First-principles data

Cd₅S₆Zn (P31m) | Stillinger-Weber (force field) | mixing enthalpy with respect to P63mc ZnS and P63mc CdS 8.543 meV atom⁻¹